Computed values

r²SCAN+U predicts that FrMn(HSO4)(SO4)·2H2O (P1) has a formation energy per atom of -1.57 eV/atom.